- Pd3AgCd4 in P4/mmm, nonmagnetic calculation: r2SCAN meta-GGA formation energy -0.36 eV per atom
- Cs2PtO2 in Immm: r2SCAN meta-GGA volume 20.6 Å³ per atom
- PbHgF3 in I4/mmm: r2SCAN+rVV10 calculated band gap 2.24 eV
- Tl2(BF4)F in I-42m: HSE06 hybrid DFT calculated least direct gap 3.53 eV
- RbRa3Co4O12 in Pmm2: r2SCAN+U calculated band gap 0.00 eV
- Cs2ZrF6 in R-3m: HSE06 hybrid DFT calculated least direct gap 9.24 eV
- K2HfSe3 in C2/c: DFT (PBE) formation energy -1.35 eV per atom
- double perovskite LiSr2ReO6 in I4/m: r2SCAN meta-GGA density 6.33 g/cm³, energy above competing phases -26 meV/atom, cohesive energy 5.55 eV/atom
- LaAuPb in P6_3mc: r2SCAN meta-GGA width of the middle 80% of the filled Au d states 1.24 eV
- C15 NpOs2: DFT (PBE) net magnetic moment 0.00 μB per atom [measured: saturation moment per atom = 0.13 μB (0 K)]
- Co3TaMo4N8 in P6_3/mmc: r2SCAN meta-GGA density 9.09 g/cm³, cohesive energy 5.68 eV/atom
- anhydrite-type NaClO4: DFT (PBE) bulk modulus 19 GPa